First-principles data

Crystal; Symmetry; Case; Theory; VBM depth below vacuum [eV]; lab value
BaAl4O7; Pnma; (100) surface, ending in 2 O over BaAl2O, from the bulk band edges; HSE06; 9.3; -
orthorhombic barium titanate(100) slab; -; terminated by BaO over TiO₂, from the bulk band edges; HSE06; 3.8; -
C₁₂H₁₂CdO₆(011) slab; C222₁, orthorhombic; terminated by H over HO, from the bulk band edges; r2SCAN+rVV10; 5.8; -
Cs2GeSe3; C2/m; (001) surface, ending in half a plane of Se over CsGe, from the bulk band edges; HSE06; 5.7; -
stoiberite (Cu₅V₂O₁₀); -; (10-1) surface plane, terminated by O over O, O, Cu, CuO and O, from the bulk band edges; r2SCAN; 6.7; -
Ba₆Fe₈S₁₅(101) slab; I4/m, tetragonal; terminated by half a layer of S over Fe, from the bulk band edges; r2SCAN; 4.9; -
SrFeF₅(010) slab; P2₁/c, monoclinic; terminated by half a layer of F over F, from the bulk band edges; r2SCAN+U; 8.7; -
Zr₂O(AsO₄)₂(20-1) slab; C2/m, monoclinic; terminated by O over O and As, from the bulk band edges; r2SCAN; 8.4; -
Au₂InAlTe₄(102) slab; I-4, tetragonal; terminated by Te over Au₂InAlTe₃, from the bulk band edges; r2SCAN+rVV10; 5.0; -
osmium tetrabromide(010) slab; Pbca, orthorhombic; terminated by Br over Br and Os, from the bulk band edges; r2SCAN+rVV10; 6.2; -
silver dichromate(10-1) slab; P-1, triclinic; terminated by O (out of CrO) over O, O, Cr (out of CrO) and CrO, from the bulk band edges; r2SCAN; 7.5; -
3C-silicon carbide(100) slab; -; terminated by C over Si, from the bulk band edges; r2SCAN; 5.8; SiC (cubic, F-43m): ionisation energy 7 eV (photoemission threshold)
half-Heusler YAuSn; F-43m; (311) surface, ending in half a plane of Au over Sn, from the bulk band edges; r2SCAN; 4.0; -
bismuth scandate(001) slab; C2/m, monoclinic; terminated by O over Bi, from the bulk band edges; r2SCAN; 5.4; -
Zn₂SnGeP₄(101) slab; I-4, tetragonal; terminated by P over Zn, P and Ge, from the bulk band edges; r2SCAN; 5.4; -
SrNb8O14; Pbam; (100) surface, ending in 3 O (out of 4 O) over O (out of 4 O), 4 Nb, SrO6, 4 Nb, 4 O and 4 O, from the bulk band edges; r2SCAN; 5.7; -
BiAsO4; P21/c; (010) surface, ending in half a plane of O over O, BiO, As, O, O, As, BiO, O, 2 O and O, from the bulk band edges; r2SCAN; 8.0; -
luzonite-type In₀.₂₅Ga₀.₇₅P(210) slab; P-43m, cubic; terminated by half a layer of Ga over P, from the bulk band edges; HSE06; 5.5; -
Ga₂Ge₂O₇(100) slab; P2₁/c, monoclinic; terminated by O over Ga, from the bulk band edges; r2SCAN; 9.0; -
ordered CdSe₀.₂S₀.₈(01-120) slab; R3m, rhombohedral; terminated by Cd₅SeS₄ over Cd₅SeS₄, from the bulk band edges; HSE06; 6.3; -
Sr₄PtZr₃O₁₂(001) slab; P-1, triclinic; terminated by Sr₂O₂ over 2 O, from the bulk band edges; r2SCAN; 3.5; -
AgCdGaTe₃(010) slab; Cm, monoclinic; terminated by AgCdGaTe₃ over AgCdGaTe₃, from the bulk band edges; r2SCAN+rVV10; 4.9; -
ordered Cd₀.₅Zn₀.₅O(100) slab; Pna2₁, orthorhombic; terminated by CdZnO over O, from the bulk band edges; HSE06; 6.6; -
TiSnO4; Cmmm; (110) surface, ending in O over Sn, from the bulk band edges; r2SCAN; 8.4; -